First-principles data

At the linear response in r²SCAN level, orthorhombic ThZr5Ni2 (No. 38) shows an electron-phonon coupling λ in r2SCAN of 1.16.